{"compound": "Eu2YbTaO6", "space_group": "No. 12", "method": "r²SCAN", "number of 4f electrons per ytterbium atom in filled states": 13.3, "normalized first moment of the occupied Yb 4f projected density of states about EF [eV]": -1.30, "number of 5d electrons per tantalum atom in filled states": 2.3, "normalized first moment of the occupied Ta 5d projected density of states about EF [eV]": -6.51, "number of 2p electrons per oxygen atom in filled states": 4.9, "normalized first moment of the occupied O 2p projected density of states about EF [eV]": -5.01}
{"compound": "Sr5GeSb2", "space_group": "No. 62", "method": "r²SCAN+rVV10 shifted to the HSE06 gap", "calculated optical absorption onset relative to Eg [eV]": 0.20, "threshold energy for direct absorption of 10 per micrometer [eV]": 1.49, "absorption coefficient at 589 nm from direct transitions [per μm]": 27, "theoretical maximum power conversion efficiency of a 0.5 μm thick solar cell from direct absorption [%]": 24.7}